[r²SCAN+U shifted to the HSE06 gap] Mg6MnFeO8 [P4/mmm, No. 123]: absorption threshold for vertical transitions at α = 1 μm⁻¹ = 4.15 eV, calculated absorption threshold measured from the band-gap energy = 1.29 eV, absorption threshold for vertical transitions at α = 10 μm⁻¹ = 4.94 eV, direct absorption coefficient at 589 nm = 0.00 per μm, photovoltaic efficiency limit of a 0.5 μm film from direct optical transitions = 0.1 %
[r2SCAN] Y2BiPaO8 [P2/m, No. 10]: mean Bader charge on yttrium atoms = 2.27 e, mean Bader charge on bismuth atoms = 2.52 e, mean Bader charge on protactinium atoms = 2.98 e, mean Bader charge on oxygen atoms = -1.26 e